According to AM05, CSiO4 (space group F-43m) (remark: without LO-TO splitting) has a maximum zone-center phonon frequency (no LO-TO splitting) of 1288 cm-1.